Simulation summary

Compound	Symmetry	Case	Functional	Remark	Result
m-HfO2	-	complex of a vacant O site and F at the O position, first O site 4-coordinate by Hf, mean 2.20 Å, second O site 3-coordinate by Hf, mean 2.08 Å, spin-only moments 0 μB (charge +1) and 1 μB (charge 0)	r2SCAN meta-GGA	-	mass-weighted structural difference ΔQ = (Σ mi ΔR_i²)^½ between charge states +1 and 0 2.35 amu^½ Å; max. atomic displacement, +1/0 0.12 angstrom
wurtzite ZnO	P63mc	vacancy of O, net spin 0 μB at charge +2 and 1 μB at charge +1	HSE06 hybrid DFT	one charge is never the lowest (negative U)	mass-weighted structural difference ΔQ = (Σ mi ΔR_i²)^½ between charge states +2 and +1 6.24 amu^½ Å; max. atomic displacement, +2/+1 0.38 angstrom
beta-Si3N4	-	Pd at the Si position, total spin moment of 1 μB in the -3 charge state and 0 μB in the -4 charge state	HSE06 hybrid DFT	an unsure charge correction	mass-weighted structural difference ΔQ = (Σ mi ΔR_i²)^½ between charge states -3 and -4 3.72 amu^½ Å; max. atomic displacement, -3/-4 0.32 angstrom
4H-SiC	-	S at the Si position, cubic-like Si lattice site (k), N↑ − N↓ = 0 at charge 0 and 1 at charge -1 (moments in μB), local-minimum but not lowest-energy structure at charge 0	HISS	-	mass-weighted structural difference ΔQ = (Σ mi ΔR_i²)^½ between charge states 0 and -1 0.87 amu^½ Å; max. atomic displacement, 0/-1 0.12 angstrom
missing O atom near the interface of amorphous Al2O3 with amorphous SiO2	-	a-Al2O3 side, 4.4 Å from interface 1, site with 3 Al nearest neighbors	HSE06 hybrid DFT	one site in one model; the glass itself may hold the carrier; this method missed its lab check; includes rebonding	mass-weighted atomic displacement on charge capture or emission, ΔQ (0/-2) 15.8 amu^½ Å
hexagonal GaN	-	complex of a vacant N site and In at the Ga position, total spin moment of 0 μB in the +1 charge state and 1 μB in the 0 charge state	HISS	-	mass-weighted structural difference ΔQ = (Σ mi ΔR_i²)^½ between charge states +1 and 0 2.65 amu^½ Å; max. atomic displacement, +1/0 0.15 angstrom
diamond cubic Si	Fd-3m	Bi on Si's site, net spin 0 μB at charge +1 and 1 μB at charge 0	HSE06 hybrid DFT	depends on the cell's size	mass-weighted structural difference ΔQ = (Σ mi ΔR_i²)^½ between charge states +1 and 0 0.26 amu^½ Å; max. atomic displacement, +1/0 0.02 angstrom
low quartz (SiO2)	-	O interstitial, total spin moment of 0 μB in the 0 charge state and 1 μB in the -1 charge state	HSE06 hybrid DFT	-	mass-weighted structural difference ΔQ = (Σ mi ΔR_i²)^½ between charge states 0 and -1 5.71 amu^½ Å; max. atomic displacement, 0/-1 0.59 angstrom
zinc-blende Si0.5Ge0.5	F-43m, cubic	Ge interstitial, ordered alloy, total magnetic moment 1 μB for q = +1 and 0 μB for q = 0, metastable configuration for q = +1	r2SCAN meta-GGA	one charge is never the lowest (negative U); the same atoms are lower as another defect; one charge would lose its carrier to a band	mass-weighted structural difference ΔQ = (Σ mi ΔR_i²)^½ between charge states +1 and 0 5.60 amu^½ Å; max. atomic displacement, +1/0 0.72 angstrom
α-Al2O3	R-3c, rhombohedral	Fe at the Al position, total spin moment of 3 μB in the +2 charge state and 2 μB in the +1 charge state	DD-r²SCAN	-	mass-weighted structural difference ΔQ = (Σ mi ΔR_i²)^½ between charge states +2 and +1 0.86 amu^½ Å; max. atomic displacement, +2/+1 0.06 angstrom
2H-AlN	-	Ru at the Al position, total spin moment of 1 μB in the +2 charge state and 0 μB in the +1 charge state	DD-r²SCAN	-	mass-weighted structural difference ΔQ = (Σ mi ΔR_i²)^½ between charge states +2 and +1 0.91 amu^½ Å; max. atomic displacement, +2/+1 0.07 angstrom
interstitial H near the interface of amorphous Al2O3 on β-Ga2O3(-201)	-	1.1 Å into the amorphous Al2O3 from interface 2, bonded to 1 O at charge +1, bonded to 1 Ga at charge -1	HSE06 hybrid DFT	one site in one model; this method missed its lab check; includes rebonding	mass-weighted atomic displacement on charge capture or emission, ΔQ (+1/-1) 6.0 amu^½ Å